Simulation summary

1. Mg-doped antipolar o-ZrO2 (Pbca), Mg on 3.12% of cation sites, 1.56% compensating and 3.12% uncompensated V_O as fractions of O sites, fully relaxed Zr31MgO61 supercell, one special quasi-random structure: HSE06 on r2SCAN+rVV10 geometries (remark: not checked against measurements) highest filled level relative to the polar Pca21 phase's (aligned at the anions) -0.31 eV, lowest empty level relative to the polar Pca21 phase's (aligned at the anions) -0.28 eV